Co2GaGe (Fm-3m); PBEsol+SOC; N(E) within ~0.2 eV of E_F: 0.408 states/eV per atom; largest on-site spin moment: 0.633 μB; largest single-atom μ_orb (magnitude): 0.027 μB
PtAuCuIn intermetallic (F222, no. 22); DFT-HSE06; N(E) within ~0.4 eV of E_F: 0.261 states/eV per atom
Al2B3N4As (Imm2, no. 44), in the unit cell of Al2B3N4P; DFT-r2SCAN; mean NN distance: 1.748 Å; average of the 4 shortest interatomic distances from the As site: 1.947 Å
BaRh2Sb (barium rhodium antimonide) (R-3m, no. 166); DFT-r2SCAN; a-axis lattice constant: 4.521 Å; c-axis lattice parameter: 16.77 Å; crystallographic density D_x: 7.805 g/cc; mean NN distance: 2.797 Å